First-principles data

Q: What does r2SCAN meta-GGA give for Mn2SeTe [Pmmn] (+2% biaxial strain in the (001) plane) (remark: not the ground state)?
A: The longest distance from Mn to its first shell of neighbours is 2.968 Å and the strain normal to the (001) plane is -1.334 %.

Task: estimate the DFT (PBEsol) result for HgIrF6 [R-3] (remark: without LO-TO splitting).
Answer: highest zone-center phonon frequency 568 cm-1